At the DFT (r2SCAN) level, Ti2VPd9 [P4/mmm] shows a largest on-site spin moment (sphere-integrated) of 1.83 Bohr magnetons.

At the r²SCAN+U level, RbPb2PuBr8 [P2/m] shows a distance to the convex hull of 46 meV atom⁻¹ and a density of 4.93 g/cm³.

According to DFT (r2SCAN), Y2CoP [Amm2] has a N(EF) of 0.50 per eV per atom.

At the r²SCAN+U level, SrFeF5 [C2/c] shows a stiffness matrix element C46 of -12.2 GPa.

At the DFT (r2SCAN) level, CrRuIr4 [C2/m] shows a N(EF) of 0.90 per eV per atom.

According to r²SCAN shifted to the HSE06 gap, CsK2Mg3H9 [R-3m] has a RI at 589 nm (polarization ⊥ c) of 1.79 and a refractive index nc at 589 nm of 1.80.

At the DFT (r2SCAN) level, Y2HfSi2 [P4/mbm] shows an interband ε2 averaged over 800–2500 nm of 21.

At the DFT (r2SCAN) level, Ni2Se3 [R-3c] shows a N(EF) of 0.49 per eV per atom.

At the r²SCAN+rVV10 level, ordered Bi2Se0.5S2.5 [C2/m] shows a stiffness matrix element C44 of 33.8 GPa, a stiffness matrix element C55 of 12.8 GPa, a stiffness matrix element C66 of 18.5 GPa, a stiffness matrix element C15 of -5.3 GPa, a stiffness matrix element C25 of -9.9 GPa and a stiffness matrix element C35 of -13.6 GPa.

At the r²SCAN+U level, Cs4NaPu3O12 [I4/m] shows a volume per atom of 17 Å^3/atom.

According to r²SCAN+U, MgMn3TiO8 [C2/m] has a ⟨q_Bader⟩(Mg) of 1.76 e, a ⟨q_Bader⟩(Mn) of 1.84 e, a ⟨q_Bader⟩(Ti) of 2.36 e and a ⟨q_Bader⟩(O) of -1.20 e.

At the r²SCAN+rVV10 level, CaLa2YSb4 [P2/m] shows a nearest-neighbour Y–Sb distance of 3.14 angstrom, a nearest-neighbour Ca–Sb distance of 3.18 angstrom and a nearest-neighbour La–Sb distance of 3.22 angstrom.

According to DFT (r2SCAN), TiTa3Nb [C2/m] has a nearest-neighbour spacing d(Ti–Ti) of 2.78 angstrom, a nearest-neighbour Ta–Nb distance of 2.82 angstrom, a nearest-neighbour spacing d(Ta–Ta) of 2.82 angstrom and a nearest-neighbour Ti–Ta distance of 2.84 angstrom.

At the r²SCAN+rVV10 level, C5H11CuNO7S [P21] shows an energy separation to the next valence band of the same spin of 0.00 eV.

At the DFT (r2SCAN) level, Sr3Ga4Si2 [C2/m] shows a stiffness matrix element C46 of -9.2 GPa.

At the r²SCAN+rVV10 level, BaYCuSe3 [Cmcm] shows a VB1–VB2 splitting of 0.02 eV.